DFT results

compound	case	functional	remark	result
BuOH adsorbed on amorphous Si3N4 with 4.3 NH2 and 4.3 NH per nm²	coverage 0.86 per nm², intact	r²SCAN+rVV10	one small patch, and a learned potential made the glass; the surface is metastable, as it has a lower form	shortest O-H···N hydrogen bond length, from adsorbate H to acceptor N 1.90 Å; largest adsorption-induced change in O-H bond length 0.028 Å; largest C-C bond length change, adsorbed minus free molecule 0.010 Å
Hf(MeCp)2Me(OMe) adsorbed on α-cristobalite SiO2(101) with 4.9 single silanols per nm²	coverage 0.61 per nm², intact	r²SCAN+rVV10	-	O-H(surf)···O hydrogen bond length (shortest, H···O) 1.59 Å; largest adsorption-induced change in Hf-O bond length 0.075 Å; largest adsorption-induced change in Hf-C bond length 0.034 Å; largest adsorption-induced change in C-O bond length 0.032 Å
NMe3 adsorbed on 4H-SiC(0001), with one OH on each top Si atom	coverage 1.02 per nm², intact	r²SCAN+rVV10	an idealized termination	shortest O-H···N hydrogen bond length, from surface H to acceptor N 1.68 Å; largest adsorption-induced change in C-N bond length 0.010 Å
SiMe3(NHSiMe3) adsorbed on amorphous Al2O3 with 7.2 OH per nm²	coverage 0.45 per nm², intact	r²SCAN+rVV10	one small patch, and a learned potential made the glass; the surface is metastable, as it has a lower form	shortest O-H···N hydrogen bond length, from surface H to acceptor N 1.91 Å; largest adsorption-induced change in Si-N bond length 0.032 Å
trisilylamine adsorbed on TiN(111), with a full layer of O in the places of the next N, and H on one O in three	coverage 1.08 per nm², intact	r²SCAN+rVV10	an idealized termination	shortest O-H···N hydrogen bond length, from surface H to acceptor N 1.80 Å; largest adsorption-induced change in Si-N bond length 0.027 Å
HI adsorbed on Si(100)-(2×1), with one OH and one H on each dimer, and every OH on the same side of the row	coverage 0.85 per nm², intact	r²SCAN+rVV10	at best metastable, as a reacted form is lower in r2SCAN+rVV10	shortest O-H···I hydrogen bond length, from surface H to acceptor I 2.61 Å; largest adsorption-induced change in I-H bond length 0.011 Å
HBr bound to hydroxylated monoclinic HfO2(001), areal density of bridging OH 7.6/nm²	coverage 0.95 per nm², intact	r²SCAN+rVV10	at best metastable, as a reacted form is lower in r2SCAN+rVV10	shortest Br-H···O hydrogen bond length, from adsorbate H to acceptor O 1.90 Å; largest adsorption-induced change in Br-H bond length 0.035 Å